Calculated properties

Within DFT (r2SCAN), cubic UNi₂Sn is found to have a mean Bader atomic volume of uranium of 19.3 Å^3, a mean Bader atomic volume of nickel of 14.4 Å^3 and a mean Bader atomic volume of tin of 19.9 Å^3.